isolated neutral Cl–Y atom pair, lowest-lying state found, measured from the free-atom dissociation limit | scalar-relativistic PBE0 (remark: not checked against measurements) | interatomic potential energy U(r) at r = 1.1 Å 82.80 eV | interatomic potential energy U(r) at r = 1.2 Å 55.61 eV | interatomic potential energy U(r) at r = 1.3 Å 37.02 eV | interatomic potential energy U(r) at r = 1.4 Å 23.43 eV | interatomic potential energy U(r) at r = 1.5 Å 14.10 eV | interatomic potential energy U(r) at r = 1.6 Å 7.597 eV
gaseous TiCl2(OEt), name: dichloro(ethoxo)titanium | CCSD(T)//ωB97X-D3(BJ) (remark: not checked against measurements; a large triples correction) | ionization energy without geometry relaxation 8.23 eV | adiabatic ionization energy (AIE) 7.94 eV